Task: estimate the DFT (LDA) result for hexagonal Pt₃In₂ (space group P6₃/mmc) (remark: doubtful).
Answer: density of states N(E) averaged over approximately E_F ± 0.4 eV 0.225 states/eV per atom

Task: estimate the DFT-PBEsol result for an In_Ge center (site 4 of 4) in monoclinic Sn₅Ge₇ (space group P2) (1 in 14).
Answer: density of states N(E) averaged over approximately E_F ± 0.4 eV 0.162 states/eV per atom

Q: What does HSE12 give for a neutral Va_Y center in tetragonal MgYAu₂ (space group P4/mmm) (32-atom cell)?
A: The density of states N(E) averaged over approximately E_F ± 0.4 eV is 0.354 states/eV per atom.

Task: estimate the HSE12 result for HfNi2Te3 (space group C2/m).
Answer: density of states N(E) averaged over approximately E_F ± 0.4 eV 0.450 states/eV per atom

Task: estimate the vdW-DF2 result for tetragonal Mg₁₂PtIn₃ (space group P4/mmm).
Answer: density of states N(E) averaged over approximately E_F ± 0.4 eV 0.419 states/eV per atom

Task: estimate the rev-vdW-DF2 result for a neutral Va_Hf center (site 1 of 3) in trigonal Hf₃Zr₃CN₅ (space group P3m1) (36-atom cell).
Answer: density of states N(E) averaged over approximately E_F ± 0.4 eV 0.251 states/eV per atom

Q: What does DFT (LDA) give for Cu substituting for Mn (site 1 of 2) in Mn4CoNi15 (space group P4/mmm) (25% Cu)?
A: The density of states N(E) averaged over approximately E_F ± 0.4 eV is 1.327 states/eV per atom, the spin polarization near the Fermi level is -12.98 %, the net spin magnetisation per cell is 18.28 Bohr magnetons and the maximum spin magnetic moment on a single atom is 3.026 Bohr magnetons.

Q: What does DFT-PBEsol give for a Mo_Au center in tetragonal Nb₃Au₂ (space group I4/mmm) (1 in 10)?
A: The density of states N(E) averaged over approximately E_F ± 0.4 eV is 0.743 states/eV per atom.

Task: estimate the DFT-PBEsol result for a neutral Va_C center (site 1 of 3) in rhombohedral TaNb₄C₅ (space group R3̄m) (40-atom cell).
Answer: density of states N(E) averaged over approximately E_F ± 0.4 eV 0.372 states/eV per atom

Q: What does DFT-PBEsol give for orthorhombic WIr (space group Cmmm)?
A: The density of states N(E) averaged over approximately E_F ± 0.4 eV is 0.720 states/eV per atom.

Task: estimate the mTASK result for hexagonal ZrPtGa (space group P6̄2m).
Answer: density of states N(E) averaged over approximately E_F ± 0.4 eV 0.252 states/eV per atom

Task: estimate the DFT (r2SCAN) result for a neutral Cu_Y center (12-fold site) in tetragonal Y₅AgCu₂ (space group I4/mcm) (32-atom cell).
Answer: density of states N(E) averaged over approximately E_F ± 0.4 eV 1.070 states/eV per atom

Task: estimate the DFT (r2SCAN) result for Mn substituting for Co (site 1 of 2) in C14 TaCo2 (space group P63/mmc) (1 in 24).
Answer: density of states N(E) averaged over approximately E_F ± 0.4 eV 1.226 states/eV per atom, spin polarization near the Fermi level -15.01 %, net spin magnetisation per cell 37.25 Bohr magnetons and maximum spin magnetic moment on a single atom 2.812 Bohr magnetons

Q: What does DFT (LDA) give for a neutral Zr_Mg center in cubic MgZrPdZn (space group F4̄3m) (32-atom cell) (remark: doubtful: the average over energy may be far from the value at the Fermi level itself, and can even change the other way)?
A: The density of states N(E) averaged over approximately E_F ± 0.4 eV is 0.512 states/eV per atom.

Task: estimate the DFT (r2SCAN) result for hexagonal MgLaSn (space group P6̄2m).
Answer: density of states N(E) averaged over approximately E_F ± 0.4 eV 0.731 states/eV per atom

Q: What does OFR2 give for Sb substituting for Te (next to 1 Ti and 2 Zr) in HfZr2TiTe8 (space group P2/m) (1 in 16)?
A: The density of states N(E) averaged over approximately E_F ± 0.4 eV is 0.333 states/eV per atom.